First-principles data

[HSE06] monoclinic Zn2(NH2)Cl3 (C2): calculated Eg^dir = 5.25 eV